DFT results

Calculations on B8P6SbAs (Amm2) (-2.4% uniaxial strain along [001]) with GW (G0W0 from r2SCAN) yield a calculated band gap of 1.5 eV.
Calculations on RhRuZr6 (I4/mmm) (-3.6% biaxial strain parallel to (001)) with HSE06 yield a volume of 19 Å³ per atom.
With PET-OMat-S (machine-learned potential), we obtain for HfGdN2 (R-3m) an elastic constant C44 of 151.7 GPa, a Poisson's ratio (Hill average) of 0.208, a longitudinal speed of sound in a polycrystal of 5.727 km/s, a transverse speed of sound in a polycrystal of 3.477 km/s and an elastic Debye temperature of 484.0 K.
With rev-vdW-DF2, we obtain for ReW2S4Se2 (Cm) (under an applied pressure of 4 GPa) a density of states within about 0.2 eV of the Fermi level of 0.415 states/eV per atom.
Calculations on BiSc3O6 (R-3) with HSE06 yield a density of 5.317 g/cm³, a mean distance to the nearest neighbour of 2.097 Å, a lattice constant a of 5.615 Å, a lattice constant c of 15.09 Å and a mean distance from the Bi site to its 6 nearest neighbours of 2.370 Å.
Calculations on PbTa2 (I4/mmm) with PET-OMat-S (machine-learned potential) yield an energy of formation of 0.4 eV per atom.
With PBEsol, we obtain for MnWCr10 (P-1) a lowest optical phonon at the zone centre (negative if imaginary) of 144.9 cm⁻¹.
With r2SCANh, we obtain for Zn3Pb3S2Se4 (Cm) a calculated band gap of 1.7 eV.
With r2SCAN+SOC, we obtain for ThNa2Sb2 (P-3m1) (+1.5% shear deformation between [1-100] and [11-20]) an energy relative to the unstrained cell of 0.545 meV/atom and a shear stress of 0.367 GPa.
Calculations on V3Nb2N5 (P-6m2) with LDA yield a density of states within about 0.2 eV of the Fermi level of 0.182 states/eV per atom.
With r2SCAN, we obtain for Co3MnHf2 (R-3m) (-0.5% biaxial strain parallel to (0001)) a density of states within about 0.2 eV of the Fermi level of 0.626 states/eV per atom, a spin polarisation near the Fermi level of -24.33 % and a largest spin moment on one atom of 2.835 μB.
With vdW-DF2, we obtain for BiTlKH (P3m1) a lowest optical phonon at the zone centre (negative if imaginary) of 66.75 cm⁻¹.